Computed values

pseudobrookite magnesium dititanate, -1% biaxial strain parallel to (001) by SevenNet-l3i5 (machine-learned potential) → energy relative to the unstrained cell 2.540 meV/atom, mean in-plane stress, positive in tension -3.518 GPa
orthorhombic W3Ge2Si4 [Fmm2] by PET-MAD-S 1.6 (machine-learned potential) → volume 13.9 Å³/atom
monoclinic RuCo5Ni2Al18 [Cm] by DFT-PBE → lattice constant a 12.28 Å, lattice constant b 4.052 Å, lattice constant c 15.36 Å, β of the conventional cell 106.2 °
monoclinic Ge5C3 [Cm], +3% (001) biaxial strain, out-of-plane dimension fixed by GFN1-xTB (tight binding) → computed band gap 0.00 eV